Relaxed structures from a DFT study of an adlayer of Al(CH3) on Al/Cu-terminated θ-CuAl2(101)

They can include metastable forms and reference structures, such as a clean host or a free molecule. Learned potentials proposed many of the starting structures, and made any amorphous part.

A slab (Al60C12Cu24H36), relaxed in rev-vdW-DF2 with the first 30 atoms held:
132
Lattice="12.0884 0 0 -3.0221 11.6434 0 0 0 25" pbc="T T F"
Al 3.979 2.763 6
Al 10.023 2.763 6
Al 0.957 6.644 6
Al 7.001 6.644 6
Al -2.065 10.525 6
Al 3.979 10.525 6
Cu 0 1.254 6.348
Cu 6.044 1.254 6.348
Cu 3.022 5.135 6.348
Cu 9.066 5.135 6.348
Cu 0 9.016 6.348
Cu 6.044 9.016 6.348
Al 0.957 3.626 6.696
Al 7.001 3.626 6.696
Al 3.979 7.507 6.696
Al 10.023 7.507 6.696
Al 0.957 11.388 6.696
Al 7.001 11.388 6.696
Al 2.065 1.235 7.896
Al 8.11 1.235 7.896
Al -0.957 5.116 7.896
Al 5.088 5.116 7.896
Al 2.065 8.997 7.896
Al 8.11 8.997 7.896
Cu 3.022 3.607 8.244
Cu 9.066 3.607 8.244
Cu 0 7.488 8.244
Cu 6.044 7.488 8.244
Cu 3.022 11.369 8.244
Cu 9.066 11.369 8.244
Al 5.066 2.091 8.553
Al 11.122 2.081 8.601
Al 2.05 5.966 8.585
Al 8.106 5.986 8.596
Al -0.98 9.847 8.578
Al 5.047 9.832 8.553
Al 6.963 3.585 9.743
Al 6.953 11.344 9.706
Al 0.967 3.602 9.758
Al 3.974 7.461 9.789
Al 10.02 7.48 9.776
Al 0.942 11.353 9.769
Cu 9.018 2.021 10.145
Cu 3.032 2.06 10.125
Cu 6.042 5.923 10.123
Cu 2.994 9.797 10.104
Cu 9.063 9.829 10.138
Cu 0.006 5.969 10.183
Al 10.046 4.423 10.423
Al 0.997 0.531 10.469
Al 6.967 0.508 10.504
Al 3.961 4.44 10.508
Al 0.96 8.324 10.531
Al 6.918 8.383 10.511
Al 5.042 1.994 11.724
Al 11.056 2.053 11.708
Al 8.079 5.922 11.698
Al 4.987 9.841 11.738
Al 1.972 5.998 11.845
Al -1 9.842 11.829
Cu -0.016 4.31 12.022
Cu 8.995 8.253 12.026
Cu 2.978 0.498 12.076
Cu 9.019 0.466 12.124
Cu 5.99 4.412 12.078
Cu 3.041 8.271 12.119
Al 7.868 2.72 12.241
Al 8.076 10.744 12.174
Al 2.008 2.94 12.256
Al 5.126 6.752 12.287
Al -1.088 6.888 12.322
Al 1.971 10.618 12.274
Al 9.954 4.463 13.229
Al 0.864 0.6 13.414
Al 6.851 0.45 13.524
Al 3.797 4.538 13.479
Al 0.975 8.293 13.514
Al 7.177 7.935 13.696
Al 3.626 1.751 14.086
Al 0.416 5.619 14.065
Al 4.521 8.537 14.123
Al 9.51 9.555 14.068
Al 6.068 3.114 14.154
Al 6.336 10.651 14.16
C 0.212 1.548 15.049
H 11.21 1.65 14.972
H 9.039 2.809 15.019
H 0.644 2.556 15.134
C 9.513 3.801 15.053
C 0.886 9.117 15.33
H 0.244 10.009 15.298
C 3.439 5.115 15.361
H 2.926 6.083 15.422
H 7.046 6.103 15.443
C 7.621 7.04 15.428
C 6.555 0.084 15.484
H 8.687 6.793 15.536
H 10.437 3.712 15.64
H 8.836 4.497 15.566
H 1.887 9.454 15.63
H 5.474 0.13 15.671
H 3.854 10.718 15.771
H 2.831 4.368 15.894
H 4.388 5.217 15.906
H 0.438 0.992 15.972
C 3.263 1.387 16.011
C 0.194 5.545 16.034
C -2.34 9.411 16.029
C 6.652 11.297 16.016
H 9.357 0.7 16.132
C 6.345 3.429 16.102
C 4.31 8.204 16.079
H 0.497 8.446 16.11
H 2.826 0.389 16.162
H 7.054 0.794 16.156
H 6.521 4.491 16.318
H -0.818 5.887 16.3
H 4.917 7.328 16.347
H 7.314 7.637 16.3
H -1.784 8.492 16.269
H 7.715 11.236 16.276
H 2.554 2.129 16.405
H 0.325 4.526 16.428
H 3.276 8.011 16.395
H -1.774 10.264 16.431
H 7.207 2.864 16.479
H 0.923 6.198 16.535
H 8.779 9.364 16.54
H 4.179 1.445 16.612
H 5.451 3.117 16.659
H 4.689 9.056 16.661
H 6.087 10.687 16.737

A slab (Al60C12Cu24H36), relaxed in rev-vdW-DF2 with the first 30 atoms held:
132
Lattice="12.0884 0 0 -3.0221 11.6434 0 0 0 25" pbc="T T F"
Al 3.979 2.763 6
Al 10.023 2.763 6
Al 0.957 6.644 6
Al 7.001 6.644 6
Al -2.065 10.525 6
Al 3.979 10.525 6
Cu 0 1.254 6.348
Cu 6.044 1.254 6.348
Cu 3.022 5.135 6.348
Cu 9.066 5.135 6.348
Cu 0 9.016 6.348
Cu 6.044 9.016 6.348
Al 0.957 3.626 6.696
Al 7.001 3.626 6.696
Al 3.979 7.507 6.696
Al 10.023 7.507 6.696
Al 0.957 11.388 6.696
Al 7.001 11.388 6.696
Al 2.065 1.235 7.896
Al 8.11 1.235 7.896
Al -0.957 5.116 7.896
Al 5.088 5.116 7.896
Al 2.065 8.997 7.896
Al 8.11 8.997 7.896
Cu 3.022 3.607 8.244
Cu 9.066 3.607 8.244
Cu 0 7.488 8.244
Cu 6.044 7.488 8.244
Cu 3.022 11.369 8.244
Cu 9.066 11.369 8.244
Al 5.066 2.092 8.554
Al 11.122 2.081 8.601
Al 2.05 5.967 8.585
Al 8.107 5.987 8.596
Al -0.981 9.847 8.578
Al 5.046 9.832 8.553
Al 6.962 3.587 9.743
Al 6.952 11.344 9.704
Al 0.967 3.603 9.758
Al 3.974 7.462 9.79
Al 10.019 7.482 9.778
Al 0.941 11.354 9.768
Cu 9.017 2.021 10.143
Cu 3.032 2.062 10.126
Cu 6.042 5.925 10.123
Cu 2.993 9.797 10.104
Cu 9.063 9.829 10.14
Cu 0.006 5.97 10.183
Al 10.043 4.426 10.423
Al 0.996 0.533 10.469
Al 6.965 0.509 10.503
Al 3.962 4.441 10.507
Al 0.958 8.325 10.531
Al 6.917 8.384 10.511
Al 5.04 1.995 11.727
Al 11.052 2.055 11.707
Al 8.078 5.925 11.701
Al 4.985 9.841 11.739
Al 1.972 6 11.842
Al -1.004 9.844 11.833
Cu -0.018 4.311 12.021
Cu 8.995 8.255 12.03
Cu 2.975 0.501 12.078
Cu 9.016 0.467 12.121
Cu 5.99 4.415 12.078
Cu 3.039 8.273 12.122
Al 7.871 2.726 12.241
Al 8.073 10.746 12.174
Al 2.007 2.945 12.256
Al 5.129 6.756 12.288
Al -1.088 6.887 12.323
Al 1.964 10.615 12.271
Al 9.954 4.464 13.232
Al 0.86 0.605 13.413
Al 6.845 0.453 13.516
Al 3.797 4.543 13.478
Al 0.972 8.294 13.516
Al 7.176 7.939 13.701
Al 3.619 1.758 14.087
Al 0.421 5.618 14.064
Al 4.519 8.539 14.126
Al 9.504 9.563 14.072
Al 6.067 3.116 14.153
Al 6.332 10.655 14.159
C 0.204 1.554 15.046
H 11.203 1.66 14.964
H 9.039 2.822 15.028
H 0.638 2.561 15.132
C 9.514 3.813 15.06
C 0.875 9.113 15.334
H 0.236 10.008 15.3
C 3.448 5.123 15.361
H 2.933 6.089 15.421
C 7.619 7.05 15.437
C 6.539 0.083 15.473
H 7.043 6.114 15.456
H 8.685 6.802 15.546
H 10.437 3.725 15.648
H 8.837 4.511 15.571
H 1.874 9.446 15.643
H 5.458 0.135 15.659
H 3.829 10.713 15.755
H 2.845 4.377 15.9
H 4.401 5.23 15.9
H 0.424 0.998 15.969
C 3.256 1.397 16.012
C 0.204 5.544 16.033
C -2.352 9.431 16.035
C 6.633 11.316 16.013
H 9.341 0.721 16.117
H 7.041 0.787 16.148
C 6.346 3.429 16.101
C 4.307 8.211 16.083
H 0.478 8.441 16.108
H 2.82 0.398 16.163
H 6.534 4.489 16.314
H -0.807 5.89 16.302
H 7.313 7.652 16.306
H -1.802 8.512 16.284
H 7.694 11.255 16.283
H 2.546 2.138 16.406
H 0.331 4.524 16.427
H 4.917 7.339 16.355
H 3.274 8.016 16.399
H -1.784 10.285 16.433
H 7.203 2.856 16.478
H 0.936 6.193 16.533
H 8.765 9.393 16.543
H 4.172 1.456 16.614
H 5.449 3.127 16.658
H 4.683 9.067 16.662
H 6.06 10.714 16.733

A slab (Al60C12Cu24H36), relaxed in rev-vdW-DF2 with the first 30 atoms held:
132
Lattice="12.0884 0 0 -3.0221 11.6434 0 0 0 25" pbc="T T F"
Al 3.979 2.763 6
Al 10.023 2.763 6
Al 0.957 6.644 6
Al 7.001 6.644 6
Al -2.065 10.525 6
Al 3.979 10.525 6
Cu 0 1.254 6.348
Cu 6.044 1.254 6.348
Cu 3.022 5.135 6.348
Cu 9.066 5.135 6.348
Cu 0 9.016 6.348
Cu 6.044 9.016 6.348
Al 0.957 3.626 6.696
Al 7.001 3.626 6.696
Al 3.979 7.507 6.696
Al 10.023 7.507 6.696
Al 0.957 11.388 6.696
Al 7.001 11.388 6.696
Al 2.065 1.235 7.896
Al 8.11 1.235 7.896
Al -0.957 5.116 7.896
Al 5.088 5.116 7.896
Al 2.065 8.997 7.896
Al 8.11 8.997 7.896
Cu 3.022 3.607 8.244
Cu 9.066 3.607 8.244
Cu 0 7.488 8.244
Cu 6.044 7.488 8.244
Cu 3.022 11.369 8.244
Cu 9.066 11.369 8.244
Al 5.066 2.091 8.554
Al 11.122 2.081 8.601
Al 2.049 5.966 8.585
Al 8.106 5.985 8.596
Al -0.979 9.847 8.578
Al 5.047 9.833 8.553
Al 6.964 3.584 9.743
Al 6.953 11.343 9.707
Al 0.967 3.602 9.76
Al 3.974 7.461 9.788
Al 10.02 7.479 9.774
Al 0.944 11.352 9.771
Cu 9.02 2.02 10.145
Cu 3.031 2.06 10.123
Cu 6.041 5.922 10.123
Cu 2.995 9.798 10.104
Cu 9.064 9.828 10.137
Cu 0.007 5.968 10.185
Al 10.048 4.421 10.424
Al 0.996 0.531 10.47
Al 6.969 0.508 10.505
Al 3.961 4.439 10.508
Al 0.961 8.323 10.532
Al 6.917 8.381 10.51
Al 5.044 1.995 11.72
Al 11.056 2.052 11.711
Al 8.079 5.918 11.696
Al 4.988 9.84 11.738
Al 1.973 5.997 11.847
Al -0.998 9.841 11.823
Cu -0.013 4.309 12.025
Cu 8.994 8.25 12.021
Cu 2.98 0.496 12.073
Cu 9.022 0.464 12.126
Cu 5.99 4.411 12.079
Cu 3.04 8.271 12.116
Al 7.869 2.718 12.242
Al 8.078 10.737 12.175
Al 2.01 2.934 12.257
Al 5.121 6.748 12.286
Al -1.09 6.888 12.324
Al 1.982 10.625 12.28
Al 9.956 4.459 13.232
Al 0.869 0.592 13.415
Al 6.858 0.448 13.537
Al 3.798 4.533 13.48
Al 0.976 8.294 13.513
Al 7.174 7.936 13.689
Al 3.635 1.739 14.085
Al 0.414 5.623 14.067
Al 4.517 8.537 14.122
Al 9.52 9.544 14.064
Al 6.07 3.112 14.156
Al 6.337 10.649 14.162
C 0.219 1.544 15.049
H 11.217 1.647 14.973
H 9.045 2.802 15.021
H 0.652 2.551 15.132
C 9.516 3.796 15.056
C 0.902 9.132 15.324
H 0.236 10.006 15.297
C 3.431 5.106 15.361
H 2.922 6.076 15.422
H 7.044 6.09 15.421
C 7.615 7.03 15.416
C 6.596 0.097 15.505
H 8.681 6.786 15.529
H 10.441 3.709 15.642
H 8.838 4.489 15.57
H 1.9 9.498 15.6
H 5.519 0.166 15.712
H 3.879 10.727 15.794
H 2.816 4.361 15.888
H 4.377 5.202 15.913
H 0.445 0.989 15.972
C 3.269 1.375 16.008
C 0.189 5.549 16.035
C -2.324 9.382 16.023
C 6.684 11.272 16.021
C 6.342 3.431 16.105
C 4.303 8.198 16.076
H 0.547 8.459 16.118
H 2.83 0.378 16.158
H 9.403 0.677 16.152
H 7.121 0.802 16.161
H -1.75 8.471 16.249
H 6.506 4.495 16.321
H -0.824 5.89 16.301
H 4.903 7.317 16.341
H 7.3 7.619 16.291
H 7.749 11.196 16.267
H 2.561 2.118 16.401
H 0.32 4.53 16.43
H 3.268 8.014 16.39
H -1.773 10.24 16.435
H 7.209 2.876 16.483
H 0.917 6.201 16.538
H 8.798 9.309 16.536
H 4.184 1.431 16.613
H 5.45 3.109 16.66
H 4.69 9.045 16.661
H 6.122 10.66 16.741

A slab (Al60C12Cu24H36), relaxed in rev-vdW-DF2 with the first 30 atoms held:
132
Lattice="12.0884 0 0 -3.0221 11.6434 0 0 0 25" pbc="T T F"
Al 3.979 2.763 6
Al 10.023 2.763 6
Al 0.957 6.644 6
Al 7.001 6.644 6
Al -2.065 10.525 6
Al 3.979 10.525 6
Cu 0 1.254 6.348
Cu 6.044 1.254 6.348
Cu 3.022 5.135 6.348
Cu 9.066 5.135 6.348
Cu 0 9.016 6.348
Cu 6.044 9.016 6.348
Al 0.957 3.626 6.696
Al 7.001 3.626 6.696
Al 3.979 7.507 6.696
Al 10.023 7.507 6.696
Al 0.957 11.388 6.696
Al 7.001 11.388 6.696
Al 2.065 1.235 7.896
Al 8.11 1.235 7.896
Al -0.957 5.116 7.896
Al 5.088 5.116 7.896
Al 2.065 8.997 7.896
Al 8.11 8.997 7.896
Cu 3.022 3.607 8.244
Cu 9.066 3.607 8.244
Cu 0 7.488 8.244
Cu 6.044 7.488 8.244
Cu 3.022 11.369 8.244
Cu 9.066 11.369 8.244
Al 5.066 2.084 8.578
Al 11.091 2.071 8.554
Al 2.055 5.963 8.601
Al 8.088 5.971 8.553
Al 5.071 9.847 8.586
Al -0.962 9.865 8.595
Al 0.908 3.582 9.71
Al 9.986 7.465 9.74
Al 6.99 3.588 9.774
Al 3.99 7.483 9.759
Al 6.997 11.342 9.789
Al 0.954 11.36 9.772
Cu 9.04 2.036 10.106
Cu 3.02 2.066 10.135
Cu 6.053 5.939 10.12
Cu 9.062 9.801 10.123
Cu -0.045 5.902 10.15
Cu 3.029 9.85 10.185
Al 0.984 8.301 10.422
Al 0.871 0.619 10.508
Al 7.008 0.561 10.533
Al 4.02 4.411 10.47
Al 9.993 4.387 10.505
Al 6.983 8.318 10.509
Al 11.033 2.079 11.738
Al 1.995 5.931 11.708
Al 8.066 5.874 11.712
Al -0.989 9.802 11.689
Al 5.05 2.078 11.821
Al 4.994 9.877 11.85
Cu 2.947 0.488 12.017
Cu 3.013 8.189 12.025
Cu 9.087 0.507 12.115
Cu -0.042 4.345 12.131
Cu 6.005 4.375 12.071
Cu 9.012 8.289 12.082
Al 2.035 2.971 12.176
Al -1.219 6.581 12.24
Al 8.038 2.868 12.289
Al 5.033 6.808 12.255
Al 8.141 10.626 12.288
Al 1.937 10.784 12.322
Al 0.888 8.355 13.215
Al 3.894 4.468 13.415
Al 7.029 0.533 13.516
Al 6.817 8.407 13.48
Al 9.884 4.319 13.562
Al 1.131 0.171 13.687
Al 10.563 0.775 14.121
Al 3.484 1.774 14.061
Al 6.666 5.608 14.084
Al 3.426 9.509 14.068
Al 0.297 2.884 14.167
Al 9.085 6.989 14.162
C 3.244 5.427 15.045
H 2.154 5.532 14.967
H -0.03 6.664 14.979
C 0.431 7.663 15.024
H 3.679 6.434 15.124
C 6.968 1.381 15.324
H 6.282 2.239 15.303
C 6.427 8.983 15.357
H -2.013 9.962 15.41
H 5.93 9.959 15.413
C -1.447 10.905 15.41
C 9.659 3.994 15.539
H -0.259 8.347 15.537
H -0.38 10.665 15.524
H 7.962 1.772 15.578
H 1.351 7.581 15.618
H 9.951 2.979 15.837
H 8.588 4.087 15.766
H 5.795 8.242 15.87
H 7.364 9.064 15.925
C 3.74 1.601 16.017
C 0.672 3.49 16.025
H 3.467 4.875 15.97
C 6.29 5.244 16.005
C 3.185 9.431 16.034
C 10.351 0.429 16.074
H 6.644 0.706 16.129
C 9.351 7.32 16.11
H 4.329 0.698 16.233
H 5.84 4.251 16.153
H 0.381 4.54 16.169
H 10.21 4.698 16.175
H 1.739 3.402 16.258
H 9.494 8.387 16.323
H 2.171 9.772 16.293
H 7.917 11.182 16.332
H -1.766 11.488 16.287
H 9.314 0.258 16.391
H 4.279 2.465 16.434
H 5.589 5.995 16.397
H 3.312 8.41 16.426
H 2.777 1.509 16.534
H 10.229 6.782 16.489
H 3.91 10.08 16.544
H 7.203 5.29 16.613
H 10.752 1.268 16.662
H 0.113 2.877 16.748
H 8.466 6.981 16.665

A slab (Al62C14Cu24H42), relaxed in rev-vdW-DF2 with the first 30 atoms held:
142
Lattice="12.0884 0 0 -3.0221 11.6434 0 0 0 25" pbc="T T F"
Al 3.979 2.763 6
Al 10.023 2.763 6
Al 0.957 6.644 6
Al 7.001 6.644 6
Al -2.065 10.525 6
Al 3.979 10.525 6
Cu 0 1.254 6.348
Cu 6.044 1.254 6.348
Cu 3.022 5.135 6.348
Cu 9.066 5.135 6.348
Cu 0 9.016 6.348
Cu 6.044 9.016 6.348
Al 0.957 3.626 6.696
Al 7.001 3.626 6.696
Al 3.979 7.507 6.696
Al 10.023 7.507 6.696
Al 0.957 11.388 6.696
Al 7.001 11.388 6.696
Al 2.065 1.235 7.896
Al 8.11 1.235 7.896
Al -0.957 5.116 7.896
Al 5.088 5.116 7.896
Al 2.065 8.997 7.896
Al 8.11 8.997 7.896
Cu 3.022 3.607 8.244
Cu 9.066 3.607 8.244
Cu 0 7.488 8.244
Cu 6.044 7.488 8.244
Cu 3.022 11.369 8.244
Cu 9.066 11.369 8.244
Al 5.09 2.128 8.581
Al 11.134 2.128 8.581
Al 2.015 5.947 8.582
Al 8.06 5.947 8.582
Al -0.962 9.834 8.563
Al 5.082 9.834 8.563
Al 3.947 7.446 9.745
Al 9.992 7.446 9.745
Al 0.916 11.365 9.673
Al 6.961 11.365 9.673
Al 0.934 3.608 9.837
Al 6.978 3.608 9.837
Cu 3.027 9.789 10.058
Cu 9.071 9.789 10.058
Cu 3.018 2.096 10.173
Cu 9.062 2.096 10.173
Cu -0.028 5.929 10.238
Cu 6.016 5.929 10.238
Al 0.936 0.574 10.445
Al 6.98 0.574 10.445
Al 1.019 8.255 10.435
Al 7.063 8.255 10.435
Al 3.969 4.437 10.57
Al 10.013 4.437 10.57
Al -0.99 9.818 11.594
Al 5.054 9.818 11.594
Al 5.059 2.016 11.794
Al 11.103 2.016 11.794
Al 2.048 5.942 11.849
Al 8.092 5.942 11.849
Cu 2.998 0.455 11.999
Cu 9.042 0.455 11.999
Cu 2.963 8.368 12.075
Cu 9.007 8.368 12.075
Al 1.909 10.636 12.105
Al 7.953 10.636 12.105
Cu -0.066 4.42 12.262
Cu 5.978 4.42 12.262
Al -1.068 6.895 12.306
Al 4.977 6.895 12.306
Al 2.063 2.926 12.353
Al 8.107 2.926 12.353
Al 0.915 0.479 13.246
Al 6.959 0.479 13.246
Al 0.775 8.547 13.43
Al 6.819 8.547 13.431
Al 3.775 4.467 13.736
Al 9.819 4.467 13.736
Al 3.641 1.523 14.11
Al 9.685 1.523 14.11
Al 0.064 2.9 14.214
Al 6.108 2.9 14.214
Al 0.534 5.884 14.225
Al 6.578 5.884 14.225
Al 3.096 7.165 14.19
Al 9.14 7.165 14.19
H -1.925 10.203 14.856
H 4.119 10.203 14.855
H 2.454 10.793 14.936
H 8.498 10.794 14.937
C -2.541 11.107 14.902
C 3.503 11.107 14.901
H 0.229 10.409 15.103
H 6.273 10.409 15.104
C 0.403 9.335 15.22
C 6.447 9.335 15.221
H -0.488 8.899 15.685
H 5.556 8.899 15.686
H 0.711 0.016 15.823
H 6.756 0.015 15.822
C 3.546 4.416 15.758
C 9.59 4.416 15.758
H 2.573 3.934 15.919
H 8.617 3.934 15.919
H 1.245 9.202 15.912
H 7.289 9.202 15.913
C 3.511 1.003 16.032
C 9.555 1.003 16.032
C 3.367 7.753 16.074
C 9.411 7.753 16.074
H 3.358 8.847 16.141
H 9.402 8.847 16.141
C 0.451 2.676 16.16
C 6.495 2.676 16.16
C 0.421 6.019 16.212
C 6.465 6.019 16.212
H 2.615 0.415 16.261
H 4.38 0.387 16.3
H 8.659 0.415 16.262
H 10.424 0.387 16.3
H 1.43 2.208 16.3
H 7.475 2.209 16.3
H 4.303 3.808 16.266
H 10.347 3.808 16.266
H 3.521 5.389 16.257
H 9.565 5.389 16.258
H 0.422 7.081 16.488
H 6.466 7.081 16.488
H -1.723 7.389 16.474
H 4.321 7.389 16.474
H -0.299 2.003 16.594
H 5.746 2.003 16.594
H -0.477 5.554 16.629
H 5.567 5.554 16.629
H 3.515 1.891 16.677
H 9.559 1.891 16.677
H 0.434 3.614 16.723
H 6.477 3.614 16.723
H 1.298 5.552 16.676
H 7.342 5.552 16.676
H 2.563 7.366 16.713
H 8.608 7.366 16.714

A slab (Al62C14Cu24H42), relaxed in rev-vdW-DF2 with the first 30 atoms held:
142
Lattice="12.0884 0 0 -3.0221 11.6434 0 0 0 25" pbc="T T F"
Al 3.979 2.763 6
Al 10.023 2.763 6
Al 0.957 6.644 6
Al 7.001 6.644 6
Al -2.065 10.525 6
Al 3.979 10.525 6
Cu 0 1.254 6.348
Cu 6.044 1.254 6.348
Cu 3.022 5.135 6.348
Cu 9.066 5.135 6.348
Cu 0 9.016 6.348
Cu 6.044 9.016 6.348
Al 0.957 3.626 6.696
Al 7.001 3.626 6.696
Al 3.979 7.507 6.696
Al 10.023 7.507 6.696
Al 0.957 11.388 6.696
Al 7.001 11.388 6.696
Al 2.065 1.235 7.896
Al 8.11 1.235 7.896
Al -0.957 5.116 7.896
Al 5.088 5.116 7.896
Al 2.065 8.997 7.896
Al 8.11 8.997 7.896
Cu 3.022 3.607 8.244
Cu 9.066 3.607 8.244
Cu 0 7.488 8.244
Cu 6.044 7.488 8.244
Cu 3.022 11.369 8.244
Cu 9.066 11.369 8.244
Al 5.088 2.127 8.581
Al 11.132 2.127 8.581
Al 2.014 5.947 8.582
Al 8.058 5.947 8.582
Al -0.965 9.833 8.563
Al 5.08 9.833 8.563
Al 3.944 7.447 9.744
Al 9.989 7.448 9.744
Al 0.912 11.367 9.672
Al 6.957 11.367 9.672
Al 0.93 3.61 9.835
Al 6.974 3.61 9.835
Cu 3.022 9.79 10.058
Cu 9.066 9.79 10.058
Cu 3.013 2.097 10.174
Cu 9.057 2.097 10.174
Cu -0.033 5.93 10.239
Cu 6.011 5.93 10.239
Al 0.929 0.577 10.444
Al 6.973 0.577 10.444
Al 1.013 8.256 10.435
Al 7.057 8.256 10.435
Al 3.962 4.44 10.569
Al 10.006 4.439 10.569
Al -0.997 9.819 11.592
Al 5.047 9.819 11.592
Al 5.049 2.018 11.796
Al 11.093 2.018 11.796
Al 2.039 5.943 11.851
Al 8.083 5.943 11.85
Cu 2.99 0.456 11.999
Cu 9.034 0.456 11.999
Cu 2.954 8.37 12.076
Cu 8.999 8.37 12.076
Al 1.9 10.636 12.103
Al 7.944 10.636 12.103
Cu -0.077 4.422 12.263
Cu 5.967 4.422 12.263
Al -1.08 6.894 12.306
Al 4.964 6.894 12.306
Al 2.051 2.929 12.352
Al 8.095 2.929 12.352
Al 0.905 0.483 13.244
Al 6.949 0.483 13.244
Al 0.762 8.548 13.428
Al 6.806 8.548 13.428
Al 3.761 4.47 13.736
Al 9.805 4.47 13.736
Al 3.624 1.53 14.111
Al 9.668 1.53 14.111
Al 0.05 2.903 14.214
Al 6.094 2.903 14.214
Al 0.52 5.886 14.226
Al 6.564 5.886 14.226
Al 3.082 7.167 14.192
Al 9.126 7.167 14.192
H -1.965 10.199 14.848
H 4.081 10.2 14.849
H 2.423 10.81 14.926
H 8.467 10.812 14.927
C -2.569 11.112 14.894
C 3.476 11.112 14.894
H 0.195 10.414 15.09
H 6.24 10.414 15.091
C 0.376 9.341 15.212
C 6.421 9.341 15.213
H -0.515 8.901 15.673
H 5.53 8.901 15.673
H 0.689 0.015 15.817
H 6.732 0.016 15.818
C 3.52 4.422 15.757
C 9.565 4.422 15.757
H 2.545 3.942 15.912
H 8.59 3.942 15.912
H 1.214 9.216 15.91
H 7.259 9.216 15.91
C 3.485 1.009 16.033
C 9.529 1.009 16.033
C 3.341 7.758 16.076
C 9.386 7.758 16.077
H 3.327 8.853 16.142
H 9.371 8.852 16.143
C 0.426 2.679 16.163
C 6.47 2.68 16.163
C 0.396 6.024 16.213
C 6.44 6.024 16.213
H 2.587 0.423 16.258
H 4.351 0.389 16.303
H 8.631 0.423 16.258
H 10.395 0.389 16.303
H 1.408 2.219 16.31
H 7.452 2.219 16.311
H 4.274 3.811 16.267
H 10.318 3.811 16.267
H 3.495 5.394 16.258
H 9.539 5.394 16.258
H 0.397 7.087 16.487
H 6.441 7.087 16.487
H -1.75 7.398 16.483
H 4.294 7.399 16.483
H -0.322 2.001 16.591
H 5.722 2.001 16.591
H -0.506 5.561 16.624
H 5.538 5.561 16.624
H 3.49 1.895 16.679
H 9.534 1.896 16.68
H 0.398 3.617 16.726
H 6.442 3.618 16.726
H 1.269 5.556 16.683
H 7.313 5.556 16.683
H 2.535 7.37 16.711
H 8.579 7.369 16.711

A slab (Al62C14Cu24H42), relaxed in rev-vdW-DF2 with the first 30 atoms held:
142
Lattice="12.0884 0 0 -3.0221 11.6434 0 0 0 25" pbc="T T F"
Al 3.979 2.763 6
Al 10.023 2.763 6
Al 0.957 6.644 6
Al 7.001 6.644 6
Al -2.065 10.525 6
Al 3.979 10.525 6
Cu 0 1.254 6.348
Cu 6.044 1.254 6.348
Cu 3.022 5.135 6.348
Cu 9.066 5.135 6.348
Cu 0 9.016 6.348
Cu 6.044 9.016 6.348
Al 0.957 3.626 6.696
Al 7.001 3.626 6.696
Al 3.979 7.507 6.696
Al 10.023 7.507 6.696
Al 0.957 11.388 6.696
Al 7.001 11.388 6.696
Al 2.065 1.235 7.896
Al 8.11 1.235 7.896
Al -0.957 5.116 7.896
Al 5.088 5.116 7.896
Al 2.065 8.997 7.896
Al 8.11 8.997 7.896
Cu 3.022 3.607 8.244
Cu 9.066 3.607 8.244
Cu 0 7.488 8.244
Cu 6.044 7.488 8.244
Cu 3.022 11.369 8.244
Cu 9.066 11.369 8.244
Al 5.071 2.108 8.585
Al 11.115 2.108 8.585
Al 2.011 5.934 8.573
Al 8.055 5.934 8.573
Al -0.954 9.844 8.58
Al 5.091 9.844 8.58
Al 3.933 7.443 9.737
Al 9.977 7.443 9.737
Al 0.931 11.36 9.729
Al 6.976 11.36 9.729
Al 0.937 3.594 9.851
Al 6.981 3.594 9.851
Cu 3.017 9.811 10.059
Cu 9.061 9.811 10.059
Cu 2.988 2.064 10.153
Cu 9.032 2.064 10.153
Cu -0.03 5.909 10.219
Cu 6.014 5.909 10.219
Al 1.008 8.262 10.439
Al 7.052 8.262 10.439
Al 0.885 0.612 10.497
Al 6.929 0.612 10.497
Al 3.943 4.43 10.566
Al 9.987 4.43 10.566
Al -1.024 9.81 11.615
Al 5.02 9.811 11.615
Al 5.022 2.067 11.75
Al 11.066 2.067 11.75
Al 2.035 5.94 11.851
Al 8.079 5.939 11.851
Cu 2.975 0.399 12.027
Cu 9.019 0.399 12.027
Cu 2.971 8.357 12.025
Cu 9.015 8.357 12.025
Cu -0.025 4.373 12.241
Cu 6.019 4.373 12.241
Al 2.088 10.733 12.206
Al 8.132 10.733 12.206
Al -1.065 6.855 12.264
Al 4.979 6.855 12.264
Al 2.126 2.762 12.395
Al 8.171 2.762 12.395
Al 0.816 8.501 13.317
Al 6.86 8.5 13.317
Al 1.038 0.281 13.581
Al 7.082 0.281 13.581
Al 3.806 4.442 13.601
Al 9.85 4.443 13.601
Al 4.166 0.95 14.074
Al 10.21 0.95 14.074
Al 3.141 7.165 14.14
Al 9.186 7.165 14.14
Al 0.17 2.852 14.2
Al 6.215 2.852 14.2
Al 0.529 5.865 14.193
Al 6.573 5.865 14.193
C 0.611 9.272 15.13
C 6.655 9.272 15.13
H -0.216 9.985 15.115
H 5.828 9.985 15.115
H -2.294 10.009 15.188
H 3.75 10.009 15.189
H 1.53 9.815 15.38
H 7.574 9.815 15.379
C -2.189 11.084 15.384
C 3.856 11.084 15.384
C 3.63 4.359 15.611
C 9.674 4.36 15.611
H 2.91 11.415 15.834
H 8.954 11.415 15.834
H 3.613 3.314 15.937
H 9.658 3.314 15.937
H 2.674 4.81 15.908
H 8.718 4.81 15.908
H 0.42 8.538 15.921
H 6.464 8.538 15.921
C 3.767 0.905 16.025
C 9.811 0.906 16.025
C 3.47 7.691 16.028
C 9.514 7.691 16.028
H -1.626 8.235 16.113
H 4.418 8.235 16.113
H -1.404 11.228 16.134
H 4.641 11.228 16.134
H 2.802 1.39 16.219
H 8.847 1.391 16.219
C 0.553 2.748 16.16
C 6.597 2.749 16.16
H 4.422 4.877 16.159
H 10.466 4.877 16.159
C 0.483 6.034 16.181
C 6.528 6.034 16.181
H 0.648 1.692 16.436
H 6.692 1.692 16.436
H 1.486 3.253 16.427
H 7.531 3.253 16.427
H 2.674 8.35 16.394
H 8.719 8.351 16.394
H 0.688 11.52 16.399
H 6.732 11.52 16.399
H -0.414 6.584 16.485
H 1.349 6.612 16.524
H 5.63 6.583 16.484
H 7.392 6.613 16.524
H 4.534 1.434 16.601
H 10.579 1.434 16.601
H 0.492 5.077 16.709
H 6.537 5.078 16.709
H 3.513 6.808 16.679
H 9.557 6.809 16.679
H -0.264 3.181 16.751
H 5.78 3.181 16.751
